First-principles data

| Crystal | Symmetry | Case | Functional | Remark | Result |
|---|---|---|---|---|---|
| hexagonal Mo2W2TaN5 | P-6m2 | neutral nitrogen vacancy defect (next to 6 W), 40-atom supercell | PBE | - | density of states within about 0.4 eV of the Fermi energy 0.446 states/eV per atom |
| Al2NP | R-3m | Ge substituting for P, 1 in 7 | SCAN | - | density of states within about 0.4 eV of the Fermi energy 0.179 states/eV per atom |
| hexagonal CrLaGe3 | P63/mmc | tungsten on the chromium site, with 25% tungsten | LDA | - | density of states within about 0.4 eV of the Fermi energy 0.483 states/eV per atom; DOS spin polarization near EF 6.31 %; total magnetic moment per cell 4.053 μB; maximum local spin moment 1.363 μB |
| NbSnS4 | - | sheet | WC | doubtful | density of states within about 0.4 eV of the Fermi energy 0.347 states/eV per atom |
| hexagonal PbFeHf | P-62m | - | PBE | - | density of states within about 0.4 eV of the Fermi energy 0.844 states/eV per atom; DOS spin polarization near EF -10.66 %; maximum local spin moment 1.642 μB |
| Au | Fm-3m | - | PBE | doubtful: the k-mesh, or the interpolation on it, may be too coarse | density of states within about 0.4 eV of the Fermi energy 0.343 states/eV per atom |
| trigonal PbGe11 | P3m1 | neutral germanium vacancy defect (site 5 of 11), 48-atom supercell | PBE | - | density of states within about 0.4 eV of the Fermi energy 0.159 states/eV per atom |
| monoclinic Al3CuNiCo | C2 | - | BLYP | - | density of states within about 0.4 eV of the Fermi energy 0.410 states/eV per atom |
| rhombohedral AlBSb2 | R3m | germanium on the boron site, substituted fraction x = 1/7 | PBEsol | - | density of states within about 0.4 eV of the Fermi energy 0.141 states/eV per atom |
| rhombohedral In6Te7Se | R3m | far configuration | r²SCAN+rVV10 | doubtful | density of states within about 0.4 eV of the Fermi energy 0.219 states/eV per atom |
| Mg14AgSb | P-6m2 | neutral Sb-on-Mg antisite (next to 2 Ag and 10 Mg), 32-atom cell | r²SCAN | - | density of states within about 0.4 eV of the Fermi energy 0.360 states/eV per atom |
| rocksalt yttrium monoantimonide | - | sulfur on the antimony site, substituted fraction x = 1/16 | PBEsol | - | density of states within about 0.4 eV of the Fermi energy 0.181 states/eV per atom |
| Al3InC2O2 | P3m1 | - | PBEsol | - | density of states within about 0.4 eV of the Fermi energy 0.100 states/eV per atom |
| orthorhombic TaMo2TiS8 | Pmm2 | phosphorus on the sulfur site (next to 1 Mo and 2 Ti), substituted fraction x = 1/32 | r²SCAN+D3(BJ)-ATM | - | density of states within about 0.4 eV of the Fermi energy 0.378 states/eV per atom |
| WNbS2Se2 | P-6m2 | As substituting for Se, 25% As | vdW-DF-C09 | - | density of states within about 0.4 eV of the Fermi energy 0.405 states/eV per atom |
| trigonal SnGe | P3m1 | neutral germanium vacancy defect (site 2 of 3), 24-atom supercell | PBEsol | doubtful | density of states within about 0.4 eV of the Fermi energy 0.323 states/eV per atom |